Vanadium substituting for copper (site 2 of 2) in famatinite-type Cu3AsSe4 (with 6.67% vanadium) was studied in DFT (PBEsol), where its density of states within about 0.4 eV of the Fermi level equals 0.384 states/eV per atom.
Copper substituting for palladium in monoclinic PdCo3SiGe3 (#8) (substituted fraction x = 1/4) was studied in PET-OMat-S (machine-learned potential), where its substitution energy equals 0.83 eV.